First-principles data

Formula; Symmetry; Method; E_coh/V (AFQMC) [eV/Å³]
zircon-type ScAsO4; I41/amd; derived from r2SCAN and from AFQMC on cohesion (with the RPA's size correction); 0.4812
Si2(CN2)N2; Aea2; derived from r2SCAN and from AFQMC on cohesion (with the RPA's size correction); 0.4492